Calculated properties

PBE predicts that Pb₂SeTe (space group R-3m) (remark: doubtful: it includes the strain energy of another functional's geometry) has a formation energy of -0.47 eV/atom.

r2SCAN+rVV10 predicts that the (11-20) surface of GaAlSb2 (space group P3m1) (11.0 Å film) has an ionization energy of 5.07 eV.

PW91 predicts that Ge₈CoSi₂₃ (space group I-42m) (remark: doubtful) has a largest spin moment on one atom of 0.436 μB.

PBE gives MgSnAs₂ (space group R3m) a formation energy of -0.26 eV/atom.

rev-vdW-DF2 gives a sheet of rhombohedral graphite (carbon) (number of layers: 2) a mean distance to the nearest neighbour of 1.423 Å, a height between the outermost atoms of 3.358 Å and a mean spacing of the layers of 3.358 Å.

PBEsol gives the (010) surface of Li2ScBiS4 (space group C2/m) (5.7 Å film) a mean distance to the nearest neighbour of 2.473 Å, a distance between the film's outermost nuclei of 4.021 Å and a shortest distance between two atoms of 2.393 Å.

r2SCAN+D4+SOC gives the (10-11) surface of NaHg2 (space group P6/mmm) (10.7 Å film) (remark: doubtful: it includes the strain energy of another functional's geometry) a surface energy of 0.44 J/m2.

PBEsol predicts that WGeSi(100) surface (space group I4mm) (9.8 Å thick layer) has a surface energy of 2.58 J/m2.

PBE gives a substitutional aluminum impurity at the tin site (Al_{Sn}) (site 2 of 2) in TiSn₃O₈ (space group Immm) (doped with 11.1% aluminum) a lattice constant a of 6.294 Å, a lattice constant b of 6.708 Å, a lattice constant c of 6.745 Å, a mean distance from the doped site to its 6 nearest neighbours of 1.968 Å and a change in volume per atom of -2.007 %.

PBEsol predicts that Sc₂AlRu (space group P4/mmm) has a density of 5.257 g/cm³, a mean distance to the nearest neighbour of 2.819 Å, a mean distance from Ru to its 8 nearest neighbours of 2.819 Å and a mean distance from Al to its 8 nearest neighbours of 2.819 Å.

PBE+D3(BJ) predicts that gallium-I(010) surface (15.5 Å thick layer) has a work function of 4.49 eV. In experiments on Ga (Cmce), the work function is 4.2 eV (metallic).

LDA gives a substitutional bismuth impurity at the sulfur site (Bi_{S}) in Mg₆O₄SeS (space group P-3m1) (1 out of 4) a density of states within about 0.4 eV of the Fermi level of 0.087 states/eV per atom.

LDA gives a (010)-oriented surface of diaspore (HAlO₂) (7.1 Å thick layer) an ionization energy of 6.79 eV.

r2SCAN predicts that the (001) surface of Sr (space group Im-3m) (21.0 Å film) has a surface energy of 0.38 J/m2.

PBEsol gives ThRh₃ (space group Pm-3m) a density of states within about 0.4 eV of the Fermi level of 0.929 states/eV per atom.

PBE predicts that Pt₆STe₅(010) surface (space group Cm) (17.5 Å thick layer) (remark: doubtful: it includes the strain energy of another functional's geometry) has a surface energy of 0.89 J/m2.